Compound	Space group	Method	Result
Ba8F2OSb4	I4/mmm, #139	r2SCAN+rVV10	average Ba Bader charge 1.36 e; average Sb Bader charge -1.90 e; average O Bader charge -1.48 e; average F Bader charge -0.89 e
NSScZr	R3m, #160	r²SCAN	average Sc Bader charge 1.60 e; average Zr Bader charge 1.83 e; average N Bader charge -2.03 e; average S Bader charge -1.40 e
Ir9Mn2Ru	P4/mmm, #123	r²SCAN	average Mn Bader charge 1.02 e; average Ru Bader charge 0.42 e; average Ir Bader charge -0.27 e
La4Rh2Sn	Cc	r²SCAN	average La Bader charge 1.21 e; average Rh Bader charge -1.73 e; average Sn Bader charge -1.37 e
Ce3LiS6	Cmc21, #36	r²SCAN	average Li Bader charge 0.89 e; average Ce Bader charge 1.97 e; average S Bader charge -1.13 e
Nb5W	Cmmm	r²SCAN	average Nb Bader charge 0.18 e; average W Bader charge -0.91 e
NiRu2Rh2	C2/c	r²SCAN	average Ni Bader charge 0.13 e; average Ru Bader charge 0.10 e; average Rh Bader charge -0.17 e
KNaHgTe2	I-4m2	r2SCAN+rVV10	average K Bader charge 0.83 e; average Na Bader charge 0.82 e; average Hg Bader charge 0.00 e; average Te Bader charge -0.83 e
Br5CeCs2	Pnma, #62	r2SCAN+U	average Cs Bader charge 0.85 e; average Ce Bader charge 2.02 e; average Br Bader charge -0.74 e
C15H13N3O5SZn	P-1, #2	r2SCAN+rVV10	average N Bader charge -1.34 e; average H Bader charge 0.19 e; average Zn Bader charge 1.35 e; average C Bader charge 0.21 e; average O Bader charge -1.38 e; average S Bader charge 4.05 e
CoPdSc3	Fmmm, #69	r²SCAN	average Sc Bader charge 1.38 e; average Co Bader charge -2.26 e; average Pd Bader charge -1.87 e
BiCa2Pd6Sb	C2/m, #12	r²SCAN	average Ca Bader charge 1.41 e; average Pd Bader charge -0.48 e; average Bi Bader charge -0.01 e; average Sb Bader charge 0.08 e
GaNb14V	P4/mmm, #123	r²SCAN	average Nb Bader charge 0.04 e; average V Bader charge 0.29 e; average Ga Bader charge -0.86 e
Al2Ca3Mg7	R-3m, #166	r²SCAN	average Ca Bader charge 1.29 e; average Mg Bader charge 0.31 e; average Al Bader charge -3.00 e
Y3CuAg2	P4/mmm	r²SCAN	average Y Bader charge 1.56 e; average Cu Bader charge -1.59 e; average Ag Bader charge -1.55 e
Al3La2PdZn4	P-4m2, #115	r²SCAN	average La Bader charge 1.46 e; average Pd Bader charge -0.89 e; average Zn Bader charge -0.98 e; average Al Bader charge 0.63 e